Simulation summary

Al1 Cu2 Ti1 [P6<sub>3</sub>/mmc] was studied in GGA-PBEsol, where its near-Fermi-level density of states (DOS, window half-width ≈ 0.2 eV) equals 0.434 states/eV per atom.
Bi1 H1 In1 K1 [P3m1] was studied in r2SCAN+D3(BJ), where its V/N equals 28.3 Å3/atom.
InSbSe4 [C2/m] was studied in TASK, where its near-Fermi-level density of states (DOS, window half-width ≈ 0.2 eV) equals 0.424 states/eV per atom.
Within PET-MAD-S 1.6 (machine-learned potential), Bi3 Cd4 Cs1 [P4/mmm] (-1.2% uniaxial strain parallel to [110]) is found to have a V/N of 33.9 Å3/atom.
Ba1 Cd1 Cu2 P2 [P-3m1] (keeping the BaMgCu<sub>2</sub>P<sub>2</sub> lattice) was studied in WC, where its near-Fermi-level density of states (DOS, window half-width ≈ 0.2 eV) equals 0.143 states/eV per atom.
Within MACE-MPA-0 (machine-learned potential), Ba2ScTaO6 [P4/mmm] is found to have a V/N of 14.5 Å3/atom.
Within HSE06, Ba2 Bi2 O5 [P2<sub>1</sub>/c] (P = 3 GPa) is found to have a theoretical min. direct gap of 2.946 eV.
Within LDA, C4 Mo1 W2 Zr1 [C2/m] is found to have a near-Fermi-level density of states (DOS, window half-width ≈ 0.2 eV) of 0.434 states/eV per atom.
Zr2Pt6B [Fm-3m] was studied in LDA (remark: doubtful: it includes the strain energy of another functional's geometry), where its enthalpy of formation equals -0.75 eV per atom.
B3 In1 N4 [R3m] was studied in r²SCAN, where its theoretical min. direct gap equals 0.253 eV.
Mo1 Pt1 Ta2 [P4/mmm] was studied in WC, where its near-Fermi-level density of states (DOS, window half-width ≈ 0.2 eV) equals 0.850 states/eV per atom and its average Fermi velocity equals 4.060 10⁵ m/s.
C<sub>12</sub>H<sub>16</sub>Cl<sub>4</sub>N<sub>2</sub>O<sub>6</sub>Pt [P-1] (P = 8 GPa) was studied in HISS, where its CBM effective mass equals 1.23 m_0.
Experiment gives In1 N1 (P63mc) a band gap of 0.67 eV. Within r²SCAN, In1 N1 [P4<sub>2</sub>/mnm] is found to have a theoretical band gap of 0.15 eV.
Within PET-MAD-S 1.6+D3(BJ) (machine-learned potential), Hf1 S3 Se3 Zr2 [R3] (-1% uniaxial strain parallel to [11-20]) is found to have a V/N of 23.7 Å3/atom.
MnNi2Li [Fm-3m] (on the lattice of MnPd2Li) was studied in GGA-PBEsol, where its elastic constant C<sub>12</sub> equals 29.05 GPa, its elastic constant C<sub>44</sub> equals 51.52 GPa, its largest single-site spin moment (m<sub>max</sub>) equals 3.544 Bohr magnetons, its Poisson's ratio from the Hill-averaged bulk and shear moduli equals 0.184, its polycrystalline longitudinal sound velocity equals 3.802 km/s and its v<sub>t</sub> (polycrystal) equals 2.365 km/s.
Mn1 Na1 O2 [P2/c] was studied in GGA-PBEsol (remark: doubtful), where its m<sub>h</sub>* (harmonic average over directions) equals 0.836 m_0.
Within r²SCAN, AgAlGeO4 [I-4] (+1.2% biaxial strain in the (001) plane) is found to have a unit-cell edge length a of 5.148 Å, a c lattice constant of 22.85 Å, a density of 4.467 g cm⁻³, an average distance from each atom to its closest neighbor of 1.822 Å, a d<sub>min</sub>(Al–first shell) of 1.739 Å and a distance from aluminum to the furthest atom in its first coordination sphere of 1.789 Å.
Within GGA-PBEsol, Sc2FeIr [P4/mmm] is found to have a magnetic moment per atom of 0.13 μB/atom.
B2 Mo2 Ta1 [P4/mbm] (biaxially strained by +2.4% in the (001) plane) was studied in MVS, where its near-Fermi-level density of states (DOS, window half-width ≈ 0.2 eV) equals 0.540 states/eV per atom.
Sb1 Sc1 Y1 [P4/nmm] was studied in r2SCAN+rVV10, where its near-Fermi-level density of states (DOS, window half-width ≈ 0.2 eV) equals 0.817 states/eV per atom.
Within MACE-MPA-0 (machine-learned potential), Ag5 Cu1 [P4/mmm] is found to have an elastic constant C<sub>44</sub> of 44.50 GPa, a Poisson's ratio from the Hill-averaged bulk and shear moduli of 0.356, a polycrystalline longitudinal sound velocity of 3.556 km/s, a v<sub>t</sub> (polycrystal) of 1.679 km/s and a Debye temperature derived from elastic moduli of 218.6 K.
Within MACE-MPA-0 (machine-learned potential), Hf4WN4 [I4/m] (+3.6% biaxial strain in the (100) plane, other dimensions held) is found to have an energy difference ΔE with respect to the unstrained lattice of 52.34 meV atom⁻¹ and a mean in-plane stress σ<sub>∥</sub> (positive = tensile) of 17.27 GPa.
Within r²SCAN, Be3 Se1 Te5 Zn3 [P3m1] is found to have a CBM effective mass of 0.22 m_0.
Within MACE-MPA-0 (machine-learned potential), In2 O6 W1 [I-42m] is found to have a V/N of 13.6 Å3/atom.
Mo1 Nb1 Si1 [Pnma] was studied in vdW-DF2, where its near-Fermi-level density of states (DOS, window half-width ≈ 0.4 eV) equals 0.694 states/eV per atom.
Within r²SCAN, Ag3 Nb5 [Cmm2] (keeping the W<sub>5</sub>Ag<sub>3</sub> lattice) is found to have an average distance from each atom to its closest neighbor of 2.721 Å and a mean first-shell distance at the Nb site of 2.907 Å.
Al4 As3 In1 N2 [I-4m2] was studied in HSE06, where its V/N equals 17.6 Å3/atom.
Cr1 Mn2 S6 Ti1 [R3] was studied in SevenNet-0 (machine-learned potential) (remark: not the ground state), where its lowest optical phonon frequency at Γ (imaginary shown as negative) equals 51.07 cm⁻¹.
Within MACE-MPA-0 (machine-learned potential), MgFe2O3 [Immm] is found to have a V/N of 10.6 Å3/atom.
Ge3 Mn1 Te4 [R-3m] was studied in LDA (remark: doubtful: it includes the strain energy of another functional's geometry), where its enthalpy of formation equals 0.02 eV per atom.
O8 U3 [P-31m] (under +5.4% shear between [1-100] and [11-20]) was studied in CHGNet 0.3.0 (machine-learned potential), where its energy difference ΔE with respect to the unstrained lattice equals 7.004 meV atom⁻¹ and its tangential stress equals 2.670 GPa.
Cd2 Hg2 S2 Se1 Te1 [Amm2] was studied in PET-OMat-S (machine-learned potential), where its enthalpy of formation equals -0.35 eV per atom.